Ru9Sb8Zn7 [Fm-3m, No. 225] was studied in r2SCAN, where its shortest Ru–Zn bond length equals 2.55 Å and its shortest Ru–Sb bond length equals 2.61 Å.

Within r2SCAN+rVV10, CaAt2 [P-3m1] is found to have a shortest Ca–At bond length of 3.23 Å.

Within r2SCAN, BaAgAu4Sn2 [R-3m] is found to have a shortest Au–Sn bond length of 2.81 Å, a shortest Ag–Au bond length of 2.82 Å and a shortest Ba–Au bond length of 3.41 Å.

As4CoLa2Ni3 [P-4m2, No. 115] was studied in r2SCAN, where its shortest Ni–As bond length equals 2.38 Å, its shortest Co–As bond length equals 2.46 Å and its shortest La–Co bond length equals 3.17 Å.

Within r2SCAN, Fe2RuTi3 [P4/mmm, No. 123] is found to have a shortest Ti–Fe bond length of 2.57 Å and a shortest Ti–Ru bond length of 2.63 Å.

Within r2SCAN, NaNiS4U [P21/m, No. 11] is found to have a shortest Ni–S bond length of 2.17 Å, a shortest U–S bond length of 2.60 Å and a shortest Na–S bond length of 2.84 Å.

Cl12Rb3Sn4 [Im-3, No. 204] was studied in r2SCAN+rVV10, where its shortest Sn–Cl bond length equals 2.72 Å and its shortest Rb–Cl bond length equals 3.39 Å.

Within r2SCAN, CrTe4V2 [Cm, No. 8] is found to have a shortest Cr–Te bond length of 2.72 Å and a shortest V–Te bond length of 2.74 Å.

LuNiP [P63/mmc, No. 194] was studied in r2SCAN, where its shortest Ni–P bond length equals 2.21 Å, its shortest Lu–Ni bond length equals 2.85 Å and its shortest Lu–P bond length equals 2.87 Å.

Within r2SCAN, Ba3Ge2Bi [Pmc21] is found to have a d_NN(Ge–Ge) of 2.58 Å, a shortest Ba–Ge bond length of 3.35 Å and a shortest Ba–Bi bond length of 3.59 Å.

Within r2SCAN, La3Ni2Pt2Ge4 [Immm] is found to have a shortest Ni–Ge bond length of 2.38 Å, a shortest Pt–Ge bond length of 2.48 Å, a shortest La–Ni bond length of 3.21 Å and a shortest La–Pt bond length of 3.25 Å.

Within r2SCAN+rVV10, C18H12Br2MnN6 [P-1] is found to have a shortest C–H bond length of 1.08 Å, a shortest C–N bond length of 1.32 Å, a shortest Mn–N bond length of 2.14 Å and a shortest Mn–Br bond length of 2.47 Å.